First-principles data

With GFN1-xTB (tight binding), we obtain for GaInN2 (space group Cm) (+0.8% uniaxial strain parallel to [100]) an atomic volume of 15.0 Å3/atom.
With GFN1-xTB (tight binding), we obtain for Ga2InBN4 (space group Cm) an atomic volume of 11.8 Å3/atom.